Calculated properties

When Ga-site Tl at the (111) ISF in cubic gallium antimonide (F-43m) (charge state 0) is calculated with r²SCAN, the Bader charge of Tl (on the site nearest the fault plane) is 0.12 e, the distance from Tl to its nearest atom (on the site nearest the fault plane) is 2.832 Å, the Bader charge of Tl (far from the fault) is 0.11 e, the distance from Tl to its nearest atom (far from the fault) is 2.824 Å and the relaxation volume (far from the fault) is 14.9 Å³.
We ran r²SCAN on Tl_Al at the (11-20) prismatic stacking fault in hexagonal aluminum nitride (P6_3mc) (fault vector 1/2[1-101], defect charge q = 0) and found that its Bader charge of Tl (on the site nearest the fault plane) is 1.13 e, its distance from Tl to its nearest atom (on the site nearest the fault plane) is 2.101 Å, its Bader charge of Tl (far from the fault) is 1.14 e, its distance from Tl to its nearest atom (far from the fault) is 2.159 Å and its relaxation volume (far from the fault) is 11.4 Å³.